compound & case & theory & remark & result \\
\hline
bare Ru(0001) slab & reaction [CHO2]* + Ru(tmm)(CO)3 → [CHO2]Ru(tmm)(CO)2* + CO (Ru(tmm)(CO)3 = tricarbonyl(trimethylenemethane)ruthenium) at a full inhibitor layer of HCOOH (bound by HCOOH → CHO2* + ½ H2; 7.6 per nm²), less one molecule per cell,, 1.57 nm² periodic slab, gas held at 10 Pa & transition-state theory on rev-vdW-DF2//r2SCAN+rVV10 & not checked against measurements; from a constrained structure, not a true saddle; with estimated vibrations & log10 of the rate constant of the reaction from the adsorbed state in s⁻¹ (250 °C) -12.8 \\
bare TiN(100) & reaction Ru(tmm)(CO)3 → Ru(tmm)(CO)2* + CO* (Ru(tmm)(CO)3 = tricarbonyl(trimethylenemethane)ruthenium) at a full inhibitor layer of 1,2,4-triazole (bound by triazole → C2H2N3* + ½ H2; 5.6 per nm²), less one molecule per cell,, 1.78 nm² cell, gas at 10 Pa & transition-state theory on rev-vdW-DF2//r2SCAN+rVV10 & not checked against measurements; a higher saddle may lie on the way; an unconfirmed saddle; its electronic state is in doubt; with estimated vibrations & log10 of the rate constant of the reaction from the adsorbed state in s⁻¹ (250 °C) -6.0 \\
hydroxylated m-ZrO$_2$(-111) with 4.5 × 10¹⁴ bridging OH/cm² & reaction O-H* + MoO2Cl2 → O-MoO2Cl* + HCl at a full inhibitor layer of butylphosphonic acid (bound by BuPO3H2 + OH* → PC4H10O3* + H2O; 4.5 per nm²), 1.33 nm² periodic slab, gas held at 10 Pa & transition-state theory on optB88-vdW//r2SCAN+rVV10 & not checked against measurements; from a constrained structure, not a true saddle; the reference layer relaxed to a lower form; with estimated vibrations & log10 of the rate constant of the reaction from the adsorbed state in s⁻¹ (400 °C) -15.8 \\
Si(100)(2×1) saturated with one NH$_2$/H pair per dimer (all NH$_2$ on one side of the row) & reaction BuSH → SBu* + H* (by S-H scission, opening one of the surface's Si-Si bonds; BuSH = butanethiol), 1.18 nm² periodic slab, gas held at 10 Pa & transition-state theory on HSE06-D3(BJ)//r2SCAN+rVV10 & r2SCAN+rVV10 missed its lab check on sticking probabilities; with estimated vibrations & log10 of the rate constant of the reaction from the adsorbed state in s⁻¹ (250 °C) -5.3 \\
bare W(110) slab & reaction [C4H10O3P]H* + Ru(EtCp)2 → [C4H10O3P]Ru(EtCp)* + EtCpH (Ru(EtCp)2 = bis(ethylcyclopentadienyl)ruthenium) at a full inhibitor layer of butylphosphonic acid (bound by BuPO3H2 → PC4H10O3* + ½ H2; 5.4 per nm²), less one molecule per cell,, 1.48 nm² periodic slab, gas held at 10 Pa & transition-state theory on optB88-vdW//r2SCAN+rVV10 & not checked against measurements; from a constrained structure, not a true saddle; the reference layer relaxed to a lower form; with estimated vibrations & log10 of the rate constant of the reaction from the adsorbed state in s⁻¹ (250 °C) -39.5 \\
methylated amorphous SiO2 (a model of SiOCH), with 2.8 Si-CH3 and 1.4 OH per nm² & reaction [C7H5O2]* + Ru(EtCp)2 → EtCp* + [C7H5O2]Ru(EtCp) (Ru(EtCp)2 = bis(ethylcyclopentadienyl)ruthenium) at a full inhibitor layer of benzoic acid (bound by PhCOOH + OH* → C7H5O2* + H2O; 0.7 per nm²), 1.45 nm² cell, gas at 10 Pa & transition-state theory on HSE06-D3(BJ)//r2SCAN+rVV10 & not checked against measurements; a higher saddle may lie on the way; from a constrained structure, not a true saddle; one patch of a glass that a learned potential made; the slab may have a lower form; with estimated vibrations & log10 of the rate constant of the reaction from the adsorbed state in s⁻¹ (250 °C) -27.8 \\
amorphous HfO2 with 6.7 OH per nm² & reaction HfCp2Me2 → Hf(C5H5)2Me* + Me* (HfCp2Me2 = bis(cyclopentadienyl)dimethylhafnium), 1.19 nm² cell, gas at 10 Pa & transition-state theory on ωB97M-V//r2SCAN+rVV10 & r2SCAN+rVV10 missed its lab check on sticking probabilities; a lower path may exist; one patch of a glass that a learned potential made; with estimated vibrations & log10 of the rate constant of the reaction from the adsorbed state in s⁻¹ (250 °C) -1.2 \\
OH-terminated amorphous Al$_2$O$_3$ (7.2 OH nm⁻²) & reaction [C5H7O2]* + Mo(NMe2)4 → NMe2* + [C5H7O2]Mo(NMe2)3* (Mo(NMe2)4 = tetrakis(dimethylamido)molybdenum) at a full inhibitor layer of acetylacetone (enol) (bound by Hacac + OH* → C5H7O2* + H2O; 3.6 per nm²), 1.11 nm² periodic slab, gas held at 10 Pa & transition-state theory on HSE06-D3(BJ)//r2SCAN+rVV10 & not checked against measurements; a higher saddle may lie on the way; from a constrained structure, not a true saddle; one patch of a glass that a learned potential made; the slab has a lower form; with estimated vibrations & log10 of the rate constant of the reaction from the adsorbed state in s⁻¹ (250 °C) -16.0 \\
a-Si$_3$N$_4$ with 4.3 NH$_2$/nm² and 4.3 NH/nm² & reaction [CHO2]* + MoCl5 → Cl* + [CHO2]MoCl4 at a full inhibitor layer of HCOOH (bound by HCOOH + NH2* → CHO2* + NH3; 4.3 per nm²), less one molecule per cell,, 1.16 nm² periodic slab, gas held at 10 Pa & transition-state theory on rev-vdW-DF2//r2SCAN+rVV10 & not checked against measurements; an unconfirmed saddle; its edge-sharing tetrahedra may be unusually reactive; one patch of a glass that a learned potential made; the slab has a lower form; with estimated vibrations & log10 of the rate constant of the reaction from the adsorbed state in s⁻¹ (400 °C) 0.5 \\
amorphous MoO$_3$, OH coverage 4.1 nm⁻² (native MoOx model) & reaction butanal → C4H7O* + H* (by C-H scission), 1.46 nm² periodic slab, gas held at 10 Pa & transition-state theory on rev-vdW-DF2//r2SCAN+rVV10 & this method missed its lab check on sticking probabilities; from a constrained structure, not a true saddle; its electronic state is in doubt; one patch of a glass that a learned potential made; with estimated vibrations & log10 of the rate constant of the reaction from the adsorbed state in s⁻¹ (250 °C) -9.8 \\
bare Pt(111) & reaction Hf(NMe2)4 → Hf(NMe2)3* + NMe2* (Hf(NMe2)4 = tetrakis(dimethylamido)hafnium) at a full inhibitor layer of 3-hexyne (bound by hexyne → C6H9* + ½ H2; 3.0 per nm²), less one molecule per cell,, 1.67 nm² cell, gas at 10 Pa & transition-state theory on optB88-vdW//r2SCAN+rVV10 & not checked against measurements; an unconfirmed saddle; with estimated vibrations & log10 of the rate constant of the reaction from the adsorbed state in s⁻¹ (250 °C) -9.4 \\
Cu$_2$O(100) with 5.6 bridging OH/nm² (model of native copper oxide) & reaction [C4H9S]* + Ru(tmm)(CO)3 → [C4H9S]Ru(tmm)(CO)2* + CO (Ru(tmm)(CO)3 = tricarbonyl(trimethylenemethane)ruthenium) at a full inhibitor layer of butanethiol (bound by BuSH + OH* → C4H9S* + H2O; 5.6 per nm²), less one molecule per cell,, 1.43 nm² periodic slab, gas held at 10 Pa & transition-state theory on rev-vdW-DF2//r2SCAN+rVV10 & not checked against measurements; from a constrained structure, not a true saddle; with estimated vibrations & log10 of the rate constant of the reaction from the adsorbed state in s⁻¹ (250 °C) -29.5 \\
amorphous WO$_3$ with an OH density of 4.1 nm⁻², as a model of native W oxide & reaction butanal → butanal* (bound by its C and its O), 1.46 nm² periodic slab, gas held at 10 Pa & transition-state theory on HSE06-D3(BJ)//r2SCAN+rVV10 & r2SCAN+rVV10 missed its lab check on sticking probabilities; a higher saddle may lie on the way; an unconfirmed saddle; from a constrained structure, not a true saddle; one patch of a glass that a learned potential made; with estimated vibrations & log10 of the rate constant of the reaction from the adsorbed state in s⁻¹ (250 °C) 2.0 \\
bare Mo(110) & reaction Mo(cht)(CO)3 → Mo(cht)(CO)3* (between the inhibitors; Mo(cht)(CO)3 = tricarbonyl(cycloheptatriene)molybdenum) at a full inhibitor layer of bis(dimethylamino)dimethylsilane (bound by SiMe2(NMe2)2 → SiC6H17N2* + ½ H2; 2.0 per nm²), 1.54 nm² cell, gas at 10 Pa & transition-state theory on rev-vdW-DF2//r2SCAN+rVV10 & not checked against measurements; from a constrained structure, not a true saddle; the inhibitors move aside, over an unknown barrier; the top may be a constrained point on the way into the layer; with estimated vibrations & log10 of the rate constant of the reaction from the adsorbed state in s⁻¹ (250 °C) 0.6 \\
OH-terminated amorphous Ta$_2$O$_5$ (4.7 OH nm⁻²) & reaction Ru(EtCp)(dmpd) → Ru(EtCp)* + dmpd* (Ru(EtCp)(dmpd) = (2,4-dimethylpentadienyl)(ethylcyclopentadienyl)ruthenium), 1.27 nm² periodic slab, gas held at 10 Pa & transition-state theory on optB88-vdW//r2SCAN+rVV10 & r2SCAN+rVV10 missed its lab check on sticking probabilities; a lower path may exist; one patch of a glass that a learned potential made; the slab has a lower form; with estimated vibrations & log10 of the rate constant of the reaction from the adsorbed state in s⁻¹ (250 °C) -12.5 \\
amorphous TiO2 with 4.1 OH per nm² & reaction O-[C4H12NSi]* + TiCl4 → O-TiCl3* + [C4H12NSi]Cl* at a full inhibitor layer of bis(dimethylamino)dimethylsilane (bound by SiMe2(NMe2)2 + H* → SiC4H12N* + C2H7N; 2.0 per nm²), less one molecule per cell,, 1.46 nm² cell, gas at 10 Pa & transition-state theory on HSE06-D3(BJ)//r2SCAN+rVV10 & not checked against measurements; one patch of a glass that a learned potential made; with estimated vibrations & log10 of the rate constant of the reaction from the adsorbed state in s⁻¹ (250 °C) 2.8 \\
AlN(0001), with NH2 on three in four of the top Al atoms and NH3 on the rest & reaction N-H* + Ru(cymene)(chd) → N-Ru(chd)(cymene·H)* (Ru(cymene)(chd) = (1,3-cyclohexadiene)(p-cymene)ruthenium), 1.00 nm² cell, gas at 10 Pa & transition-state theory on optB88-vdW//r2SCAN+rVV10 & r2SCAN+rVV10 missed its lab check on sticking probabilities; a lower path may exist; crowded by its periodic images; the polar slab has an unscreened field; with estimated vibrations & log10 of the rate constant of the reaction from the adsorbed state in s⁻¹ (250 °C) -11.1 \\
bare Cu(111) slab & reaction [C5H9O2]* + HfCp(NMe2)3 → NMe2* + [C5H9O2]Hf(C5H5)(NMe2)2* (HfCp(NMe2)3 = (cyclopentadienyl)tris(dimethylamido)hafnium) at a full inhibitor layer of pivalic acid (bound by tBuCOOH → C5H9O2* + ½ H2; 3.4 per nm²), 1.48 nm² periodic slab, gas held at 10 Pa & transition-state theory on rev-vdW-DF2//r2SCAN+rVV10 & not checked against measurements; a higher saddle may lie on the way; a surface atom is drawn up, over an unknown barrier; an unconfirmed saddle; with estimated vibrations & log10 of the rate constant of the reaction from the adsorbed state in s⁻¹ (250 °C) -11.0 \\